Computed values

GaGeSb (P-3m1, no. 164) by PBEsol → unit-cell edge length a 4.224 angstrom, lattice parameter c 10.40 angstrom